DFT results

| Crystal | Symmetry | Method | Remark | net spin moment [Bohr magnetons per atom] | lab value |
|---|---|---|---|---|---|
| CuCaSrGe3 | Fmmm | r2SCAN+rVV10 | - | 0.00 | - |
| Rh4NiY2B4 | Fmmm | DFT-r2SCAN | - | 0.00 | - |
| BiSc4Te3 | I4/mmm | DFT-PBEsol | - | 0.00 | - |
| CrP2 | C2/m | DFT-r2SCAN | - | 0.00 | - |
| Ta32ScCa7O88 | P312 | DFT-r2SCAN | the magnetic order is undecided | 0.01 | - |
| Mg27TeSe26 | Fm-3m | r2SCANh | - | 0.00 | - |
| SnMgAg2Se4 | I-4 | DFT-r2SCAN | - | 0.00 | - |
| Ga2BaTe2Se2 | Cccm | r2SCAN+rVV10 | - | 0.00 | - |
| fcc Ni | - | r2SCAN+rVV10 | - | 0.75 | saturation moment per atom = 0.6 μB (bulk value) |
| Lu2MgS4 | Fd-3m | r2SCAN+rVV10 | - | 0.00 | - |
| TaBiBa2O6 | C2/m | r2SCAN+rVV10 | - | 0.00 | - |
| Zr3Tc2In | P4/mmm | r2SCAN+rVV10 | - | 0.00 | - |
| Sn2AgCoSc2 | Pmc21 | r2SCAN+rVV10 | - | 0.00 | - |
| SnMnI4 | C2/m | r2SCAN+U+rVV10 | - | 0.00 | - |
| PtPd14Mg | P4/mmm | DFT-r2SCAN | - | 0.30 | - |
| Nb5TiC5 | Cm | DFT-PBEsol | - | 0.00 | - |
| Hf8Cr8CuAg7S32 | Fmm2 | DFT-HSE06 | the magnetic order is undecided | 0.00 | - |
| AuPrTe2 | Pbcm | r2SCAN+rVV10 | 4f moments left out | 0.00 | - |
| Mg2GeSe4 | I-4 | r2SCAN+rVV10 | - | 0.00 | - |
| Al2PtNi | P4/mmm | DFT-r2SCAN | - | 0.00 | - |
| Zn2SiO4 | Pbca | DFT-r2SCAN | - | 0.00 | - |
| AuLuBa2O4 | P4/mmm | DFT-r2SCAN | - | 0.00 | - |
| KTaP2O8 | C2/m | r2SCAN+rVV10 | - | 0.00 | - |
| Fe2La2Ge2N | C2/m | DFT-r2SCAN | - | 0.00 | - |
| LiMgSbO4 | Imma | DFT-HSE06 | - | 0.00 | - |
| Be15CdHg16Te32 | I-4 | HSEsol | - | 0.00 | - |
| Ca16CN8F7 | P-1 | DFT-HSE06 | - | 0.00 | - |
| Bi2Ba5O2 | Pnma | r2SCANh | - | 0.00 | - |
| Ga5NiU | P4/mmm | DFT-r2SCAN | - | 0.00 | - |
| Ni8PbTl7Na8F48 | P312 | DFT-HSE06 | the magnetic order is undecided | 0.01 | - |
| Tl2Hg5Te8 | I-4m2 | r2SCAN+rVV10 | - | 0.00 | - |
| rhombohedral Sb2Te3 | R-3m | r2SCAN+D4 | - | 0.00 | - |